DFT results

CaAu2InAl (P4/nmm, No. 129) was studied in r2SCAN meta-GGA, where its net moment equals 0.0 μB/atom. Within r2SCAN meta-GGA, Li3PtH6 (P-3m1, No. 164) is found to have a net moment of 0.0 μB/atom.